{"formula": "a shorted capacitor of polar (Pca21) Hf0.5Zr0.5O2 (001) between Ti-ended TiN(111) electrodes", "case": "8 cation planes thick, ordered alloy, rock-salt TiN strained to fit the film, abrupt single-domain model, polarization counted from cubic fluorite, with W in place of the metal of the electrode's first plane at its top interface, polarized toward the top interface", "xc": "r2SCAN+rVV10", "remark": "not checked against measurements", "out-of-plane zero-field polarization of the structure in the film's middle (counted from cubic fluorite) [μC/cm²]": 59.9, "electric displacement field in the film's middle [μC/cm²]": 61.6, "out-of-plane strain in the film's middle (relative to the bulk at the same in-plane lattice) [%]": -0.2, "mean out-of-plane polar cation-anion offset in the bulk [Å]": 0.29}
{"formula": "an antiparallel bilayer of CdI2-type ZnBr2 on HfSe2 in AbC BaC stacking", "case": "sites lettered from the bottom, anions in capitals, strained to a common lattice", "xc": "DFT (LDA)", "remark": "not checked against measurements", "energy relative to AbC AcB stacking [meV per unit cell]": 13.23, "interlayer spacing between the facing atomic planes [Å]": 3.116, "electrostatic potential step (vacuum above minus below) [mV]": 62.9, "interlayer shear mode of rigid layers [cm-1]": 11.1, "interlayer breathing mode of rigid layers [cm-1]": 27.9}
{"formula": "wurtzite aluminum nitride", "sg": "P6_3mc", "case": "Pd(Al), charge -1, spin 1, about Cs symmetry, nucleus: N with 3 Al at 1.84 to 1.85 Å and 1 Pd at 2.13 Å, 2.13 Å from the atom with the most spin, mean of 2 alike", "xc": "r2SCAN on HSE06 geometries", "remark": "in a test radical the isotropic part was over 25% off the all-electron value", "isotropic ¹⁴N hyperfine coupling a [MHz]": 13.7, "axial ¹⁴N hyperfine coupling b (A∥ = a + 2b) [MHz]": 5.14}
{"formula": "gaseous SnMe3(CH2tBu)", "case": "name: trimethyl(neopentyl)tin", "xc": "binary-encounter-Bethe (BEB) theory on G0W0 levels//ωB97X-D3(BJ)", "remark": "not checked against measurements", "total electron-impact ionization cross section at 10 eV [Å²]": 0.107, "total electron-impact ionization cross section at 12 eV [Å²]": 1.13, "total electron-impact ionization cross section at 15 eV [Å²]": 4.17, "total electron-impact ionization cross section at 20 eV [Å²]": 11.2, "total electron-impact ionization cross section at 30 eV [Å²]": 20.8, "total electron-impact ionization cross section at 50 eV [Å²]": 28.0}
{"formula": "surface step Al(Me-amd)(CH3)2* → Al(CH3)2* + Me-amd* on the Al/Ru-terminated RuAl(110) surface", "case": "Me-amd: N,N'-dimethylacetamidinate", "xc": "rev-vdW-DF2", "remark": "this method puts whole depositions too far uphill", "reaction energy (each species adsorbed separately) [eV]": -0.16}
{"formula": "a shorted capacitor of polar (Pca21) Hf0.5Zr0.5O2 (001) between Mo(110) electrodes", "case": "8 cation planes thick, ordered alloy, bcc Mo strained to fit the film, abrupt single-domain model, polarization counted from cubic fluorite, with Ti in place of the metal of the electrode's first plane at its top interface, polarized toward the top interface", "xc": "LDA on r2SCAN+rVV10 geometries", "remark": "the same calculation in HSE06 missed its lab check; a band edge is near the Fermi level in r2SCAN+rVV10, so carriers may spill into the film; electrons in the film probably pin an interface's barrier", "electron barrier (interface that the polarization points away from) [eV]": 1.17, "electron barrier (interface that the polarization points toward) [eV]": 0.24, "hole barrier (interface that the polarization points away from) [eV]": 2.79, "hole barrier (interface that the polarization points toward) [eV]": 3.72}
{"formula": "(Zn, La) co-substituted perovskite BaTiO3 (1 Zn on Ti sites and 2 La on Ba sites per 8 formula units)", "case": "minimum-energy configuration among those sampled, fully optimized, Cm symmetry, a ≤ b ≤ c in pseudocubic notation", "xc": "r2SCAN+rVV10", "remark": "not checked against measurements; includes local shifts around the defects", "mean polar displacement of Ti along a [Å]": 0.029, "mean polar displacement of Ti along b [Å]": 0.096, "mean polar displacement of Ti along c [Å]": 0.096}
{"formula": "hexagonal silicon carbide", "sg": "P6_3mc", "case": "O substituting for C at the C core of an intrinsic (vacancy-type) Frank partial, 4H polytype, b = 1/4[0001], line direction ⟨11-20⟩, fault plane (0001), lowest-energy core found, one defect every 12.3 Å along the line", "xc": "DFT (r2SCAN)", "distance from O to its nearest atom (in the bulk, charge +2) [Å]": 2.00, "Löwdin charge of O (in the bulk, charge +2) [e]": -0.68}
{"formula": "fluorine incorporated in place of oxygen in an amorphous In-Zn-O network (In-to-Zn ratio of 5 to 1)", "case": "average over sites", "xc": "DD-PBE0 + transition-state theory with r2SCAN prefactors", "remark": "a learned potential made the glass; not checked against measurements; a lower hop is often missed; one hop doesn't show how mobile it is", "log10 of the lowest-barrier hop's rate per second (charge +1, F moves to another place, at 100 °C)": -8.4, "log10 of the lowest-barrier hop's rate per second (charge +1, F moves to another place, at 250 °C)": -2.4, "log10 of the lowest-barrier hop's rate per second (charge +1, F moves to another place, at 400 °C)": 0.9}
{"formula": "α-cristobalite SiO2(101) surface with 4.9 single silanol groups per nm²", "case": "band of the bend of OH bonded to two Hf (the higher in wavenumber of 2 such; one mode per cell) at the reacting site after the step Hf-O-H* + HfCl4 → Hf-O-HfCl3* + HCl (earlier: HfCl4 binds at O-H and loses Cl as HCl, then H2O replaces the grafted group's Cl with OH, releasing HCl (three times)), slab model with a cell area of 1.6 nm²", "xc": "rev-vdW-DF2", "remark": "not checked against measurements; the product may have lower forms", "infrared intensity (per cell, field normal to the surface) [km/mol]": 35}
{"formula": "gas-phase abstraction Rh(EtCp)(cod) + OH → Rh(cyclo[C(CH2CH2)CHCHCHCH])(cod) + H2O", "case": "cod: 1,5-cyclooctadiene", "xc": "ωB97X-D3(BJ)", "O-H distance (new bond in the second product) [Å]": 0.96, "O-H Mayer bond order (new bond in the second product)": 1.00, "Hirshfeld charge on the O in the second product [e]": -0.33}
{"formula": "Si(111) terminated with one Cl per outermost Si atom", "case": "etch step (*Si)2SiCl2 + Cl(g) → (*Si)SiCl3 + *Si• (Cl• breaking the Si-Si back bond; once the site has reacted with 1 Cl2), in-plane supercell area: 1.15 nm2", "xc": "rev-vdW-DF2//r2SCAN+rVV10", "remark": "r2SCAN+rVV10 missed its lab check on barriers; an adsorbed atom starts beneath the surface; includes the strain of a crowded layer; semilocal DFT tends to lower or remove radicals' barriers", "activation barrier (from the adsorbed state) [eV]": 0.17}
{"formula": "Cu-doped CdTe (F-43m, 4.5×10²⁰ cm⁻³, 3.12% of Cd sites substituted)", "case": "periodic dopant array, charge state q = 0, cell fixed to the undoped r2SCAN+rVV10 lattice, no SOC", "xc": "DFT (r2SCAN)", "remark": "not checked against measurements", "number of free holes per dopant": 1}
{"formula": "Ta", "sg": "Im-3m", "case": "randomly placed Ag atoms on Ta sites, 12.0 per 100 lattice sites, atoms at rest, averaged over directions", "xc": "LDA + Kubo-Greenwood on PBEsol geometries", "residual resistivity [μΩ cm]": 56.1, "residual resistivity per defect concentration [μΩ cm per % of sites]": 4.7}
{"formula": "a-InGaO (In:Ga = 1:5)", "case": "In atom (bonded to 5 O; to 6 O without the defect; 2.52 Å from the defect) at an O vacancy (charge +2; the missing O was bonded to 1 In and 2 Ga; nearest metals Ga at 1.7 Å, Ga at 2.3 Å, In at 2.5 Å, Ga at 3.0 Å and Ga at 3.2 Å)", "xc": "LAK on r2SCAN geometries", "remark": "such values missed their lab check, which had only other elements; a learned potential made the glass", "quadrupole coupling C_Q of ¹¹⁵In [MHz]": 253}
{"formula": "reaction SiHF2(SiH3) + HOCl → HCl + SiF2(OH)(SiH3) in aqueous solution", "case": "undissociated species, c = 1 mol/L, pure H2O as implicit solvent only", "xc": "LC-ωPBE-D3(BJ)/SMD//B3LYP-D4", "remark": "checked against only a few measurements", "Gibbs energy of reaction at 25 °C [kJ/mol]": -374.4}